Calculated properties

(111)-cut slab of cubic ZrO2 (P-43m) with 5 cationic layers and vacuum on both sides, at -4.5% biaxial strain, bare, held to its symmetry by r²SCAN+rVV10 (remark: not checked against measurements; keeps its phase only while its symmetry is held; the k-mesh can miss a band edge) -> electron affinity (from the bulk band edge, polarization's positive face) 3.30 eV, electron affinity (from the bulk band edge, polarization's negative face) 2.93 eV